Calculated properties

clean amorphous HfO2, reaction [C6H5N]H* + MoO2Cl2 → [C6H5N]MoO2Cl* + HCl at a full inhibitor layer of aniline (bound by aniline → C6H6N* + H*; 1.7 per nm²), less one molecule per cell,, 1.19 nm² supercell, gas pressure 10 Pa by transition-state theory on r2SCAN+rVV10 (remark: not checked against measurements; one patch of a glass that a learned potential made; the reference layer relaxed to a lower form; with estimated vibrations) => log10 of the reaction probability per surface collision at 400 °C 0.0
bare TiN(100) slab, reaction [C4H9S]* + Ru(EtCp)(NC4H4) → EtCp* + [C4H9S]Ru(NC4H4) (Ru(EtCp)(NC4H4) = (ethylcyclopentadienyl)(pyrrolyl)ruthenium) at a full inhibitor layer of butanethiol (bound by BuSH → C4H9S* + ½ H2; 5.6 per nm²), simulation cell cross-section 1.78 nm² by r2SCAN+rVV10 (remark: not checked against measurements; from a constrained structure, not a true saddle; the reference layer relaxed to a lower form) => transition-state energy relative to the separated reactants 8.05 eV